Computed values

1. aqueous conversion of [Hf(NO3)(OH)(H2O)5]²⁺ (dodecahedral, singlet, ligand bound by 2 O) to [Hf(NO3)(OH)(H2O)4]²⁺ (pentagonal bipyramidal, singlet, ligand bound by 2 O), balanced by liquid water; ligand, in any protonation state: nitrate: r2SCAN-D4/SMD//B3LYP-D4 with no outer waters (remark: not checked against measurements) standard ΔG at 25 °C -2.2 kJ mol⁻¹
2. amorphous mixed oxide of indium, gallium and zinc in the atomic proportions 2:1:1, Ga atom (bonded to 5 O; 3.97 Å from the defect) at an O vacancy holding one H (charge -1; as H on metal; the missing O was bonded to 3 In and 1 Zn; nearest metals Ga at 1.6 Å, In at 1.7 Å, In at 2.4 Å, Zn at 3.0 Å and In at 3.6 Å): HSE06 on r2SCAN geometries (remark: such values missed their lab check; a learned potential made the glass; metals trap two of the electrons, and in HSE06 such forms are almost never as stable as charge +1; the sign means little, as η is near 1) ⁷¹Ga quadrupole coupling C_Q (eQV_zz/h) 9.7 MHz
3. dangling bond of N3≡Si• type near the GaN(1$\bar{1}$00)/Si$_{3}$N$_{4}$ interface, 5.0 Å into the amorphous Si3N4 from interface 2, total charge 0, reaction: Si• + H2 → Si-H + H: r2SCAN (remark: one path at one site in one model; the released atom ends up bonded, not free; an end point may not be fully relaxed; the bonds that change differ from those named; more than one step, with one saddle converged; not checked against measurements) transition-state energy relative to the isolated neutral dangling bond and gas-phase H$_{2}$ 1.05 eV
4. wurtzite GaN with 8.33% In on the cation sublattice, (0001)-oriented film at +1% biaxial strain, single Ga$_{44}$In$_{4}$N$_{48}$ special quasirandom structure: r2SCAN (remark: not checked against measurements) open-circuit longitudinal sound velocity along the c axis 7.73 km s⁻¹
5. cubic AlP, W incorporated on the Al sublattice, defect density 1e20 cm-3, +1 charge state, 2 unpaired spins, electron-phonon scattering not included: HSE06 (partly with r2SCAN force constants) + T-matrix and Boltzmann transport (remark: the same calculation in r2SCAN missed its lab check on dopants that give free carriers; leaves out scattering by the defect's spin or reorientation) κ$_{lat}$ at 300 K with the defects modeled as pure mass disorder 40.1 W m⁻¹ K⁻¹
6. an isolated pair of neutral P and Cu atoms, lowest electronic state found, relative to the separate atoms: scalar-relativistic PBE0 (remark: not checked against measurements) E$_{int}$ at R = 0.2 Å 8287.9 eV, E$_{int}$ at R = 0.25 Å 5194.7 eV, E$_{int}$ at R = 0.3 Å 3394.5 eV, E$_{int}$ at R = 0.35 Å 2287.3 eV, E$_{int}$ at R = 0.4 Å 1584.0 eV, E$_{int}$ at R = 0.45 Å 1133.4 eV
7. interstitial H in amorphous In-Ga-Zn oxide (In:Ga:Zn = 1:3:6), charge +1, as a hydroxyl whose O is bonded to Ga at 1.85 Å, Ga at 2.04 Å, with the next O 1.72 Å from H: r2SCAN (remark: a learned potential made the glass; this method's wavenumbers just missed their lab check) calculated harmonic O-H stretch frequency 3334 cm⁻¹, O–H bond distance 0.982 Å, Q$_{B}$(H) 0.61 e
8. amorphous HfO$_{2}$ bearing 6.7 OH groups per square nanometer, surface Hf atom (bonded to 7 O; 2.6 Å below the adsorbate-free surface's top heavy atom) beside intact adsorbed HfCp(NMe2)3, coverage 0.84 × 10¹⁴ cm⁻²: r2SCAN+rVV10 (remark: one small patch, and a learned potential made the glass; at best metastable, as a reacted form is lower; a bond of the surface opens) smallest bond length d(Hf–O) 1.98 Å, largest bond length d(Hf–O) 2.52 Å
9. 2H-WSe$_{2}$, complex of N incorporated on the Se sublattice and a Se-site vacancy, 2H, expt. lattice, +1 charge state: r2SCAN average partial charge from Bader analysis of 3 tungsten atoms 1.9 Å away from the defect center 1.30 e, average partial charge from Bader analysis of 6 selenium atoms 3.6 Å away from the defect center -0.52 e, average partial charge from Bader analysis of 6 selenium atoms 3.7 Å away from the defect center -0.55 e
10. SiOCH model surface of methylated a-SiO$_{2}$ (2.8 Si-CH$_{3}$/nm², 1.4 OH/nm²), inhibitor layer of ethanol (bound by EtOH → C2H5O* + H*, opening a bond of the surface), simulation cell cross-section 1.45 nm²: rev-vdW-DF2//r2SCAN+rVV10 (remark: r2SCAN+rVV10 missed its lab check on layers' densities and losses; one patch of a glass that a learned potential made; sensitive to the site; the slab may have a lower form; this layer may not form) θ$_{sat}$, until sites run out or further molecules gain over 0.8 eV less than the first 3.4 molecules per nm²
11. YMgCu4 (space group F-43m): r2SCAN + spin-orbit coupling + Boltzmann transport (remark: the same calculation in r2SCAN missed its lab check) phonon contribution to the electrical resistivity at 295 K 13.3 μΩ-cm, phonon contribution to the electrical resistivity at 373 K 17.3 μΩ-cm, phonon contribution to the electrical resistivity at 673 K 33.2 μΩ-cm
12. amorphous mixed oxide of indium, gallium and zinc in the atomic proportions 2:1:2, Zn atom (bonded to 4 O at 1.94 to 2.05 Å), quenched structure 4, no defects: r2SCAN (remark: such values missed their lab check; a learned potential made the glass) electric quadrupole interaction constant C_Q(⁶⁷Zn) 14.3 MHz, electric field gradient asymmetry parameter 0.79
13. antipolar o-ZrO$_{2}$ (011) film (Pbca, freestanding, 12 cation layers thick), indices in the a, b, c = 10.1, 5.3, 5.1 Å setting, adsorbate-free: r2SCAN+rVV10 (remark: not checked against measurements) average bond length in cation layer 1 from the surface (averaged over both surfaces) 2.048 Å, average bond length in cation layer 2 from the surface (averaged over both surfaces) 2.146 Å, average bond length in cation layer 3 from the surface (averaged over both surfaces) 2.155 Å, average bond length in cation layer 4 from the surface (averaged over both surfaces) 2.152 Å, average bond length in cation layer 5 from the surface (averaged over both surfaces) 2.151 Å, average bond length in cation layer 6 from the surface (averaged over both surfaces) 2.151 Å
14. intermediate in the gas-phase ligand-exchange reaction AlH(CH$_{3}$)$_{2}$ + AlI$_{3}$ → AlH(CH$_{3}$)I + Al(CH$_{3}$)I$_{2}$, total spin 0, having both the existing and the new bonds: r2SCAN-D4//ωB97X-D3(BJ) (remark: not checked against measurements) enthalpy relative to the separated reactants at 298 K -100.5 kJ mol⁻¹
15. clean (111) surface of platinum, surface Pt atom (bonded to 9 Pt, and to Mo of the adsorbate; 0.1 Å above the adsorbate-free surface's top heavy atom) beside the adsorbed product of the step MoO2Cl2 → MoO2Cl* + Cl*, coverage 0.94 × 10¹⁴ cm⁻²: PBEsol ΔSCF on r2SCAN+rVV10 geometries (remark: its lab check passed, but had no case like this; the program warned about the relaxation's electronic state; the product may have lower forms) Pt 4f7/2 BE (vs. E$_{F}$, one-point calibration to experiment) 71.46 eV, XPS chemical shift of Pt 4f7/2 from the substrate component 0.40 eV
16. the reaction Si2H6* + Cl* → SiH3SiH2* + HCl* on Rh(111) precovered with 6.0 Cl per nm², 1.01 nm² cell: rev-vdW-DF2 (remark: this method missed its lab check on clean surfaces' barriers; a bond is so stretched that an adsorbate may be little more than its pieces; an adsorbed state may be short-lived; the path may rise further; only an estimate, as no saddle converged) transition-state energy relative to the separately adsorbed products 2.68 eV
17. reaction cyclo[CH(Si)CHCHCHCH]* → (Cp)* + Si* on Si-terminated C49-TiSi2(021) (axes a < c < b): harmonic transition-state theory on optB88-vdW//rev-vdW-DF2 (remark: the same calculation in rev-vdW-DF2 missed its lab check on barriers) 200 °C forward rate constant, log10(k/s⁻¹) 5.9, 300 °C forward rate constant, log10(k/s⁻¹) 7.0, 400 °C forward rate constant, log10(k/s⁻¹) 7.8, log10(k$_{rev}$/s⁻¹) at 300 °C, per site at unit coverages 7.8
18. trivalent Si center back-bonded to two Si atoms and one O atom near the interface of Si(001)/SiO$_{2}$/HfO$_{2}$, 0.6 Å into the Si from interface 1, the upper (001) face of Si against SiO2, total charge 0, reaction: Si-H + H′2 → Si-H′ + HH′: HSE06 (remark: one path at one site in one model; this method missed its lab check) energy of the reaction's starting structure, taking the isolated uncharged passivated site plus H$_{2}$ in vacuum as zero 0.57 eV, final-state energy relative to the isolated neutral passivated site and gas-phase H$_{2}$ 0.15 eV
19. AlMe3 adsorbed on hydroxylated wurtzite ZnO(10-10), with 3.0 terminal OH, 3.0 bridging OH and 3.0 H2O per nm², undissociated, 0.75 molecules/nm²: ωB97M-V//r2SCAN+rVV10 (remark: not checked against measurements; a bond of the surface opens) adsorption energy referenced to half a gas-phase Al2Me6 dimer -1.11 eV
20. bare tungsten(110), reaction [C2H3O2]* + Mo(MeCp)(CO)2(NO) → [C2H3O2]Mo(MeCp)(CO)(NO)* + CO (Mo(MeCp)(CO)2(NO) = dicarbonyl(methylcyclopentadienyl)(nitrosyl)molybdenum) at a full inhibitor layer of acetic acid (bound by AcOH → C2H3O2* + ½ H2; 7.4 per nm²), simulation cell cross-section 1.48 nm²: r2SCAN+rVV10 (remark: not checked against measurements) ΔE, separated reactants → adsorbed products 0.83 eV, reaction energy between isolated reactants and isolated products 0.85 eV
21. clean ZrN(100) surface, etch step SF6(g) → 2 F (each on 1 Zr) + SF4 (on 1 Zr), where the SF4 is held only through its F, with no bond from its S to the surface (SF6 breaking its S-F bond), 1.36 nm^2 surface supercell: r2SCAN+rVV10 (remark: not checked against measurements; no saddle was found) activation barrier from the start of the path 0.00 eV
22. amorphous-phase InGaZnO$_{4}$, O atom (bonded to 1 In, 1 Ga and 1 Zn; 2.93 Å from the defect) at interstitial H (charge -1; as a hydroxyl; nearest metals In at 2.4 Å, Zn at 2.5 Å, Ga at 2.6 Å, Zn at 2.9 Å and In at 3.0 Å): HSE06 on r2SCAN geometries (remark: such values missed their lab check; a learned potential made the glass; the structure isn't a minimum in HSE06; it may ionize in a larger cell; metals trap two of the electrons, and in HSE06 such forms are almost never as stable as charge +1) oxygen-17 quadrupolar coupling C_Q 5.71 MHz
23. (110) face of bare molybdenum, ordered monolayer of the phosphonic acid C10H6F17O3P (R-PO(OH)2 → RPO3* + H2, R = 1H,1H,2H,2H-perfluorodecyl), 3.58 molecules/nm², 1 per cell: optB88-vdW on rev-vdW-DF2 geometries (remark: not checked against measurements; noisy by about 0.05 eV) φ (uncoated substrate) 4.85 eV
24. C (space group Fd-3m), Y on C's site, charge -1, no free-carrier scattering: HSE06 (partly with r2SCAN force constants) + T-matrix and Boltzmann transport (remark: the same calculation in r2SCAN missed its lab check on dopants that give free carriers; from a small supercell, whose images affect the defect strongly) lattice contribution to the thermal conductivity at 300 K with 1 × 10¹⁷ defects per cm³ 2570 W m⁻¹ K⁻¹, lattice thermal conductivity (LTC) with 1 × 10^18 defects/cm^3 at T = 300 K 2360 W m⁻¹ K⁻¹, 300 K lattice thermal conductivity at a defect density of 1E19 cm-3 1490 W m⁻¹ K⁻¹, lattice thermal conductivity at 300 K for a defect concentration of 1 × 10²⁰ cm⁻³ 419 W m⁻¹ K⁻¹
25. bare Cu(111), reaction HfCp(NMe2)3 → Hf(C5H5)(NMe2)2* + NMe2* (HfCp(NMe2)3 = (cyclopentadienyl)tris(dimethylamido)hafnium) at a full inhibitor layer of butylphosphonic acid (bound by BuPO3H2 → PC4H10O3* + ½ H2; 5.4 per nm²), 1.48 nm² cell: rev-vdW-DF2//r2SCAN+rVV10 (remark: not checked against measurements; a surface atom is drawn up, over an unknown barrier; from a constrained structure, not a true saddle; its electronic state is in doubt; the inhibitors move aside, over an unknown barrier) transition-state level, with the zero of energy at the separated reactants 3.03 eV, transition-state energy relative to the adsorbed state 3.52 eV, inhibitor-induced shift in transition-state energy (inhibited minus uninhibited surface, each at its best site) 3.22 eV
26. a-Ga-Zn-O (Ga:Zn = 1:5) containing an O_i defect, at a site where it rests at charge 0 as a peroxide ion, with O bonded to Zn at 1.93 Å, Zn at 1.95 Å, and O bonded to Zn at 1.95 Å, Ga at 1.98 Å, Fermi level at the conduction band minimum, against ½O2: HISS (remark: a learned potential made the glass; not checked against measurements, and a related check on crystals missed; one site in one model) formation energy at charge 0 0.77 eV, formation energy at charge -2 -2.20 eV
27. interstitial O at the Σ5 (310)[001] symmetric tilt grain boundary in fluorite NiSi2, one solute atom per 0.92 nm²: RPBE (remark: not checked against measurements) segregation energy at the most stable site, relative to an interstitial site in bulk NiSi$_{2}$ (negative = favourable) -1.55 eV
28. YRh3B2 (space group P6/mmm), r2SCAN structure: r2SCAN + spin-orbit coupling ⟨v$_{F}$⟩ 6.16 ×10⁵ m/s
29. unimolecular gas-phase decomposition of Si(NCO)$_{3}$ to Si(NCO)$_{2}$ + NCO: ωB97M-V//ωB97X-D3(BJ) (remark: not checked against measurements) bond cleavage energy at 0 K 3.09 eV
30. antipolar orthorhombic (Pbca) ZrO2 with Gd on 6.25% of the cation sites and compensating vacancies on 1.56% of the O sites, clamped to the polar phase's (001) plane at -3% biaxial strain, in its own lowest orientation, one quasi-random Zr30Gd2O63 cell: r2SCAN+rVV10 volume per cation 33.64 Å3, average in-plane stress (positive = tensile, negative = compressive) -3.8 GPa
31. gas-phase dissociative ionization e⁻ + Nb(NtBu)H2 → Nb(NtBu)H⁺ + H + 2 e⁻: PBE0-D3(BJ)//ωB97X-D3(BJ) (remark: not checked against measurements) thermochemical threshold at 0 K 9.41 eV
32. gas-phase ion-pair formation e⁻ + SiH2MeCl → SiH2Me⁺ + Cl⁻ + e⁻: ωB97M-V//ωB97X-D3(BJ) (remark: not checked against measurements) thermochemical threshold at 0 K 8.49 eV